r2SCAN+rVV10 with HSE06 band edges gives antisite Se on the Si sublattice (Se_Si) in Ba2SiSe4 (P21/m) (remark: further charges may be stable) a no. of unpaired electrons for defect charge +2 of 0.00, a no. of unpaired electrons for defect charge +1 of 1, a no. of unpaired electrons for defect charge 0 of 0.00, a no. of unpaired electrons for defect charge -2 of 0.00 and a no. of unpaired electrons for defect charge -4 of 0.00. r2SCAN with HSE06 band edges gives a Fe atom occupying a Ti lattice site (Fe_Ti) in Ti3Ba4O10 (Fmm2) (Wyckoff 8c, x = 0, y = 0.14, z = 0.49) (remark: further charges may be stable) a no. of unpaired electrons for defect charge +1 of 3, a no. of unpaired electrons for defect charge 0 of 4, a no. of unpaired electrons for defect charge -1 of 5 and a no. of unpaired electrons for defect charge -2 of 4.